1. Mo4P5Pd (space group P63/mmc, hexagonal): a learned potential, Reuss's bound at 300 K, on a structure that the potential relaxed and DFT didn't Reuss bulk modulus at 300 K from a machine-learning interatomic potential 203.9 GPa